Calculated properties

At the rev-vdW-DF2 level, the band of the antisymmetric deformation of CH3 bonded to Al (2 modes per cell) at the reacting site before the step AlMe2* → AlMe* + Me* (earlier: AlMe3 monomer dissociates at its bond to Me) on clean (0001) surface of ruthenium (1.0 nm² cell) (remark: such values missed their lab check in r2SCAN+rVV10; one Me had left the Al atom beforehand, which the equation doesn't show; other bonds also changed, which the equation doesn't show) shows an ω<sub>harm</sub> (intensity-weighted mean) of 1388 cm-1. At the r2SCAN on r2SCAN+rVV10 geometries level, a free-standing (001) slab of antipolar orthorhombic (Pbca) ZrO<sub>2</sub> with 6 cation layers (indexed on a 10.1 × 5.3 × 5.1 Å cell, at +1.5% biaxial strain, bare) (remark: not checked against measurements; it may have no barrier to the lower form; only metastable) shows a surface formation energy (mean of both faces, relative to the equally strained crystal) of 1.70 J m-2, a total energy minus that of the strain-free bulk P21/c structure of 539.2 meV per cation and an absolute value of the vacuum-level discontinuity across the film of 0.00 eV. According to rev-vdW-DF2 with spin-orbit coupling, an antiparallel bilayer of H-WTe2 on GaS in AbbA BaB stacking (sites lettered from the bottom, anions in capitals, strained to a common lattice) (remark: not checked against measurements) has a calculated bandgap of 0.72 eV. At the DD-PBE0 level, F on O's site in amorphous In-Ga oxide (In:Ga = 1:5) (at an O site originally bonded to Ga at 1.84 Å, Ga at 1.84 Å, Ga at 1.92 Å) (remark: a learned potential made the glass; not checked against measurements; one site in one model; it settled at another place or with other bonds; includes a lasting rearrangement of the glass) shows a Fermi level, counted upwards from the conduction band minimum, at which the ion takes two electrons and parts into a neutral O vacancy and a distant ion (charge +1) of -0.11 eV. At the RPBE on rescaled r2SCAN geometries level, an additional B atom in a-Ti<sub>35</sub>Si<sub>22</sub>N<sub>43</sub> (in one cell, at the highest saddle of the easiest endless path, with nearby atoms N 1.44, Ti 2.14, Ti 2.23, Ti 2.30 Å away, without zero-point energy) (remark: not checked against measurements; an unconverged hop may be higher; for H in metallic glasses such barriers are mostly above the measured ones; a learned potential made the glass) shows a permeation activation energy per atom, referred to the α-rhombohedral B reference state of 1.42 eV and a diffusion activation energy of 1.81 eV. At the RPBE level, iron monoaluminide (FeAl) (Pm-3m) (in shear on (112) along [-1-11], other stresses relaxed) (remark: past the first instability in r2SCAN) shows a Cauchy shear stress at 10.5% shear strain of 7.07 GPa, a Cauchy shear stress at 14% shear strain of 8.87 GPa, a Cauchy shear stress at 17.5% shear strain of 10.4 GPa, a Cauchy shear stress at 21% shear strain of 11.4 GPa, a Cauchy shear stress at 22.8% shear strain of 11.3 GPa and a Cauchy shear stress at 24.5% shear strain of 10.6 GPa. According to LAK on r2SCAN geometries, an In atom (bonded to 6 O at 2.12 to 2.28 Å) in amorphous ternary oxide containing indium and gallium in a mole ratio of 1 to 1 (defect-free, quenched sample 6) (remark: such values missed their lab check, which had only other elements; a learned potential made the glass) has a QCC C_Q for In-115 of -153 MHz. At the r2SCAN+rVV10 level, polar o-HfO<sub>2</sub> co-doped on the cation sublattice with Ca (3.12%) and Mo (3.12%) (stress-free, one quasi-random Hf30CaMoO64 cell, lowest unconstrained path found for polarization reversal in 32 formula units) shows a V‡ per cation site of 33.40 Å^3 and a calculated bandgap (at the transition state) of 2.62 eV. According to harmonic transition-state theory on rev-vdW-DF2, the reaction Rh(cod)(Cp)* → Rh(cyclo[CCHCHCHCH])(cod)* + H* on Rh(111) precovered with 7.6 O per nm² (1.57 nm² cell, cod: 1,5-cyclooctadiene) (remark: this method missed its lab check on clean surfaces' barriers; the layer has a lower arrangement that the search missed; the layer rearranges into a higher form than its reference, and a lower one may exist; the search may have missed a lower arrangement of the layer; any barrier to entering the layer is left out; may be too fast, as any rise to the separated fragments isn't counted) has a log₁₀ of the reaction probability per gas-surface collision at 300 °C, without blocking by the layer of 0.0. At the optB88-vdW on rev-vdW-DF2 geometries level, an ordered monolayer of the carboxylic acid C7H5F9O2 (R-COOH → RCOO* + ½ H2, R = 1H,1H,2H,2H-perfluorohexyl) on (0001) face of bare cobalt (3.17 molecules per nm², 1 per cell) (remark: not checked against measurements) shows an energy change per molecule on reaction of the gas with the uncoated surface (negative if energy is released) of -1.79 eV. According to ωB97M-V//ωB97X-D3(BJ), gaseous Se(NEtMe)2 (name: bis(ethylmethylamido)selenium) (remark: the ion is at best metastable) has a ΔE<sub>relax</sub> (cation, neutral geometry → cation geometry) of -0.85 eV. At the ωB97M-V/SMD//B3LYP-D4 with 12 explicit outer waters and a learned potential's vibrations level, the aqueous conversion of [Mn(C4H5O6)(H2O)4]⁺ (octahedral, sextet, ligand bound by 1 alcohol OH and 1 carboxyl O, protonated at alcohol O, carboxyl O and coordinated alcohol O) to [Mn(C4H5O6)(H2O)5]⁺ (octahedral, sextet, ligand bound by 1 carboxyl O, protonated at alcohol O ×2 and carboxyl O) (balanced by liquid water; ligand, in any protonation state: L-tartrate) (remark: not checked against measurements; unsure by about 10 kJ/mol) shows a ΔG⦵ at 25 °C of 19.0 kJ/mol. According to HSE06 ΔSCF on r2SCAN+rVV10 geometries, a surface O atom (bonded to Si, and to Hf of the adsorbate; 0.3 Å below the adsorbate-free surface's top heavy atom) beside the adsorbed product of the step O-HfCl3* + AcOH → O-HfCl2(OAc)* + HCl (earlier: HfCl4 binds at O-H and loses Cl as HCl) on (101) face of alpha-cristobalite SiO<sub>2</sub> carrying 4.9 hydroxyls per square nanometre as single silanols (coverage 0.61 per nm²) (remark: its lab check passed, but had no case like this; the product may have lower forms) has an O 1s BE (vs. E<sub>vac</sub> of the adsorbate-free surface, one-point calibration to experiment) of 537.08 eV and an O 1s core-level shift with respect to the substrate line of -0.88 eV. At the HSE06 (partly with r2SCAN force constants) + T-matrix and Boltzmann transport level, interstitial Ar in C (Fd-3m) (neutral) (remark: the same calculation in r2SCAN missed its lab check; rough, as it's largely extrapolated to long waves; from a small supercell, whose images affect the defect strongly) shows a phonon heat conductivity for 1 × 10²¹ defects per cubic centimeter at 300 K of 236 W m⁻¹ K⁻¹. At the LAK on r2SCAN geometries level, an O atom (of a hydroxyl; neighbours In at 2.22 Å (which has 6 O), In at 2.24 Å (7 O), In at 2.35 Å (6 O); H at 0.984 Å; 0.98 Å from the defect) at interstitial H (charge +1; as a hydroxyl; nearest metals Ga at 2.4 Å, In at 2.6 Å, In at 2.7 Å, In at 2.9 Å and Ga at 3.1 Å) in amorphous In-Ga oxide (In:Ga = 1:2) (remark: such values missed their lab check; a learned potential made the glass) shows a ¹⁷O quadrupolar coupling constant C_Q of -5.67 MHz and an EFG asymmetry parameter η of 0.49. At the DD-PBE0 on HSE06 geometries level, a Li substitutional on Ga in monoclinic gallium sesquioxide (charge +1, spin 3/2, on the Ga site with 4 O at a mean 1.84 Å, about Cs symmetry) (remark: the ground state is unsure) shows a spin population summed over all Ga atoms of -0.06 electrons, a spin population summed over all Li atoms of -0.01 electrons and a spin population summed over all O atoms of 3.06 electrons. According to r2SCAN on HSE06 geometries, a Re substitutional on Ga in indium gallium zinc oxide (InGaZnO<sub>4</sub>) (P2/m) (Ga and Zn ordered in rows, charge +2, spin 1, about Cs symmetry, nucleus: Zn with 4 O at 1.93 to 2.07 Å, 3.29 Å from the atom with the most spin, mean of 2 alike) (remark: the isotropic part lacks core polarization) has an isotropic hyperfine coupling constant of ⁶⁷Zn of 6.90 MHz and an axial hyperfine parameter b(⁶⁷Zn) (where A∥ = a + 2b) of 0.25 MHz. At the HSE06 on r2SCAN+rVV10 geometries level, Ti-doped orthorhombic Pbcn HfO<sub>2</sub> with 12.5% of cation sites doped (clamped to the polar phase's (001) plane at -2% biaxial strain, in its own lowest orientation, one quasi-random Hf28Ti4O64 cell) (remark: not checked against measurements) shows a total energy difference with respect to the Pca2_1 ferroelectric film of -90.4 meV per formula unit. At the rev-vdW-DF2 level, a single Au adatom on hydroxylated monoclinic HfO2(-111), with 2.3 terminal OH and 2.3 bridging OH per nm² (unreacted with the surface) (remark: the same calculation in r2SCAN+rVV10 missed its lab check) shows a −E<sub>ads</sub>, relative to the free atom (positive for stable adsorption) of 0.98 eV. At the DD-PBE0 + transition-state theory with r2SCAN prefactors level, H at an interstitial site in amorphous In-Ga-Zn oxide (In:Ga:Zn = 1:3:2 at. ratio) (168-atom sample no. 3) (remark: a learned potential made the glass; the activation energy is too high, to judge by measurements) shows a log10 of the defect diffusion coefficient in cm²/s for charge state +1 at 100 °C of -22.9, a log10 of the defect diffusion coefficient in cm²/s for charge state +1 at 200 °C of -18.7, a log10 of the defect diffusion coefficient in cm²/s for charge state +1 at 300 °C of -15.8 and a log10 of the defect diffusion coefficient in cm²/s for charge state +1 at 400 °C of -13.8. According to PW6B95-D3(BJ)//ωB97X-D3(BJ), the product complex of the gas-phase protolysis TaCp(CO)4 + HCOOH → Ta(HCOO)(CO)4 + CpH (singlet) (remark: not checked against measurements) has an enthalpy relative to the separated reactants at 298 K of 88.3 kJ/mol. At the DD-PBE0 on r2SCAN geometries level, an extra W atom in amorphous Zr2Al2O7 (charge +4, Fermi level at mid-gap, mean over cells' lowest sites) (remark: not checked against measurements; a learned potential made the glass) shows a solution energy relative to an isolated W atom of -6.86 eV. According to RPBE//rev-vdW-DF2, the reaction Ti(CH3CH(CH3)O)4* → Ti(CH3CH(CH3)O)3(CH3C(CH3)O)* + H* on Si-terminated C54-TiSi2(111) precovered with 7.7 CH3 per nm² (1.82 nm² cell) (remark: the surface itself rearranges; an adsorbed state may be short-lived; a lower path may have been missed; the reactant is unbound in this method, so this means little) has a barrier height from the adsorbed reactant to the transition state of 2.54 eV. At the LAK on r2SCAN geometries level, a Ga atom (bonded to 4 O at 1.80 to 1.88 Å) in amorphous ternary oxide containing gallium and zinc in a mole ratio of 1 to 1 (defect-free, quenched sample 4) (remark: such values missed their lab check; a learned potential made the glass; the sign means little, as η is near 1) shows a ⁷¹Ga C_Q of -9.8 MHz.